Calculations on the band of the O-H stretch of hydrogen-bonded OH bonded to Si (one mode per cell) at the reacting site after the step O-H* + HfCp(NMe2)3 → O-Hf(NMe2)3* + CpH on (101) surface of α-cristobalite SiO2 with 4.9 Q³ silanols/nm² (1.6 nm² cell) with rev-vdW-DF2 (remark: such values missed their lab check in r2SCAN+rVV10; the product may have lower forms) yield a harmonic frequency of 2393 1/cm.